Simulation summary

Pb2AgK3O6 (C2/m, No. 12)
functional: DFT-r2SCAN
electrons per atom (filled shells, Pb 6p): 0.9
band centre from the valence band top (filled shells, Pb 6p): -3.92 eV
electrons per atom (filled shells, O 2p): 5.0
band centre from the valence band top (filled shells, O 2p): -2.59 eV

Rh3CrLa2As4 (P-4m2, No. 115)
functional: DFT-r2SCAN
electrons per atom (filled shells, La 5d): 2.2
band centre from the Fermi level (filled shells, La 5d): -2.79 eV
electrons per atom (filled shells, La 4f): 0.2
band centre from the Fermi level (filled shells, La 4f): -1.84 eV
electrons per atom (filled shells, Cr 3d): 4.9
band centre from the Fermi level (filled shells, Cr 3d): -2.26 eV

potassium tetrathiophosphate (K3PS4) (Pnma, No. 62)
functional: r2SCAN+rVV10
electrons per atom (filled shells, K 3p): 6.0
band centre from the valence band top (filled shells, K 3p): -12.98 eV
electrons per atom (filled shells, P 3p): 2.8
electrons per atom (filled shells, S 3p): 4.9
band centre from the valence band top (filled shells, S 3p): -1.73 eV

CdHgTe2 (Pmn21, No. 31)
functional: r2SCAN+rVV10
electrons per atom (filled shells, Hg 5d): 10
band centre from the valence band top (filled shells, Hg 5d): -6.88 eV
electrons per atom (filled shells, Cd 4d): 10
band centre from the valence band top (filled shells, Cd 4d): -8.57 eV
electrons per atom (filled shells, Te 5s): 1.9
band centre from the valence band top (filled shells, Te 5s): -11.13 eV

Cs2Zn(SO4)2·6H2O Tutton's salt
functional: DFT-r2SCAN
electrons per atom (filled shells, Cs 5p): 6.0
band centre from the valence band top (filled shells, Cs 5p): -5.73 eV
electrons per atom (filled shells, Zn 3d): 10
band centre from the valence band top (filled shells, Zn 3d): -3.44 eV
electrons per atom (filled shells, H 1s): 0.4
band centre from the valence band top (filled shells, H 1s): -6.98 eV

SnAgLa (Pnma, No. 62)
functional: DFT-r2SCAN
electrons per atom (filled shells, Sn 5s): 1.4
band centre from the Fermi level (filled shells, Sn 5s): -7.51 eV
electrons per atom (filled shells, Sn 5p): 3.2
band centre from the Fermi level (filled shells, Sn 5p): -2.02 eV

C4H4CuN2O4Re (P21/c, No. 14)
functional: r2SCAN+rVV10
electrons per atom (filled shells, O 2p): 4.7
band centre from the valence band top (filled shells, O 2p): -4.40 eV
electrons per atom (filled shells, N 2p): 3.2
band centre from the valence band top (filled shells, N 2p): -6.01 eV
electrons per atom (filled shells, H 1s): 0.6
band centre from the valence band top (filled shells, H 1s): -7.11 eV

TaTeO5 (P1)
functional: DFT-r2SCAN
electrons per atom (filled shells, O 2p): 4.9
band centre from the valence band top (filled shells, O 2p): -3.05 eV

ZrLa3O (Pm-3m, No. 221)
functional: r2SCAN+rVV10
electrons per atom (filled shells, O 2p): 4.7
band centre from the Fermi level (filled shells, O 2p): -4.95 eV

Sr16Cu8O40BC7 (P1, No. 1)
functional: DFT-r2SCAN
electrons per atom (filled shells, O 2p): 5.0
band centre from the Fermi level (filled shells, O 2p): -3.70 eV

Au4Ir3RhLa8 (R-3m, No. 166)
functional: DFT-r2SCAN
electrons per atom (filled shells, La 5d): 2.1
band centre from the Fermi level (filled shells, La 5d): -2.51 eV
electrons per atom (filled shells, La 4f): 0.2
band centre from the Fermi level (filled shells, La 4f): -2.19 eV
electrons per atom (filled shells, Rh 4d): 8.4
band centre from the Fermi level (filled shells, Rh 4d): -2.34 eV

CuNiLa (C2/m, No. 12)
functional: DFT-r2SCAN
electrons per atom (filled shells, Cu 3d): 9.7
band centre from the Fermi level (filled shells, Cu 3d): -3.08 eV

TlBe2Hf2 (Cmmm, No. 65)
functional: DFT-r2SCAN
electrons per atom (filled shells, Hf 5d): 2.9
band centre from the Fermi level (filled shells, Hf 5d): -1.81 eV
electrons per atom (filled shells, Tl 6s): 1.1
band centre from the Fermi level (filled shells, Tl 6s): -7.36 eV
electrons per atom (filled shells, Tl 6p): 2.2
band centre from the Fermi level (filled shells, Tl 6p): -2.63 eV

C10H21Cl2N3OPt (P-1, No. 2)
functional: r2SCAN+rVV10
electrons per atom (filled shells, C 2p): 2.9
band centre from the valence band top (filled shells, C 2p): -5.32 eV
electrons per atom (filled shells, O 2p): 4.7
band centre from the valence band top (filled shells, O 2p): -3.19 eV
electrons per atom (filled shells, Cl 3p): 5.5
band centre from the valence band top (filled shells, Cl 3p): -1.97 eV

Li5Ca7Sn11 (Cmcm)
functional: DFT-r2SCAN
electrons per atom (filled shells, Sn 5s): 1.6
band centre from the Fermi level (filled shells, Sn 5s): -6.99 eV
electrons per atom (filled shells, Sn 5p): 3.4
band centre from the Fermi level (filled shells, Sn 5p): -1.75 eV

Sc3CeLi4Se8 (R-3m, No. 166)
functional: DFT-r2SCAN
electrons per atom (filled shells, Ce 5d): 1.9
electrons per atom (filled shells, Ce 4f): 1.2
band centre from the valence band top (filled shells, Ce 4f): -0.33 eV
electrons per atom (filled shells, Sc 3d): 1.6
electrons per atom (filled shells, Se 4p): 4.9
band centre from the valence band top (filled shells, Se 4p): -3.41 eV

Tl3Bi2ScTe6 (C2/m)
functional: r2SCAN+rVV10
electrons per atom (filled shells, Tl 6s): 1.9
band centre from the valence band top (filled shells, Tl 6s): -5.26 eV
electrons per atom (filled shells, Tl 6p): 1.1
electrons per atom (filled shells, Bi 6s): 2.0
band centre from the valence band top (filled shells, Bi 6s): -11.12 eV
electrons per atom (filled shells, Bi 6p): 2.5

PuAgRbSeS2 (P21/m, No. 11)
functional: r2SCAN+rVV10
electrons per atom (filled shells, Rb 4p): 6.0
band centre from the Fermi level (filled shells, Rb 4p): -10.87 eV
electrons per atom (filled shells, Ag 4d): 9.8
band centre from the Fermi level (filled shells, Ag 4d): -3.99 eV
electrons per atom (filled shells, Pu 6d): 2.4
electrons per atom (filled shells, Pu 5f): 5.0

In2ZrMg (Cmmm, No. 65)
functional: DFT-r2SCAN
electrons per atom (filled shells, Zr 4d): 3.3
band centre from the Fermi level (filled shells, Zr 4d): -1.55 eV
electrons per atom (filled shells, In 5s): 1.2
band centre from the Fermi level (filled shells, In 5s): -5.90 eV
electrons per atom (filled shells, In 5p): 2.5
band centre from the Fermi level (filled shells, In 5p): -2.93 eV

C16H14ClNO (P21, No. 4)
functional: r2SCAN+rVV10
electrons per atom (filled shells, C 2p): 2.8
band centre from the valence band top (filled shells, C 2p): -4.62 eV
electrons per atom (filled shells, H 1s): 0.7
band centre from the valence band top (filled shells, H 1s): -5.43 eV
electrons per atom (filled shells, O 2p): 4.3
band centre from the valence band top (filled shells, O 2p): -3.77 eV

AlHf4C2S (P-6m2, No. 187)
functional: DFT-r2SCAN
electrons per atom (filled shells, S 3p): 4.6
band centre from the Fermi level (filled shells, S 3p): -5.48 eV

FeNiO3 (R3, No. 146)
functional: r2SCAN+U
electrons per atom (filled shells, Ni 3d): 8.2
band centre from the valence band top (filled shells, Ni 3d): -2.74 eV
electrons per atom (filled shells, Fe 3d): 5.7
band centre from the valence band top (filled shells, Fe 3d): -5.57 eV
electrons per atom (filled shells, O 2p): 5.1
band centre from the valence band top (filled shells, O 2p): -3.24 eV

Zn2Pd3Fe (P4/mmm, No. 123)
functional: DFT-r2SCAN
electrons per atom (filled shells, Fe 3d): 6.5
band centre from the Fermi level (filled shells, Fe 3d): -3.48 eV
electrons per atom (filled shells, Pd 4d): 9.5
band centre from the Fermi level (filled shells, Pd 4d): -3.37 eV
electrons per atom (filled shells, Zn 3d): 10
band centre from the Fermi level (filled shells, Zn 3d): -7.47 eV

Ru2Sb2O7 (Fd-3m, No. 227)
functional: DFT-r2SCAN
electrons per atom (filled shells, O 2p): 4.9
band centre from the valence band top (filled shells, O 2p): -4.97 eV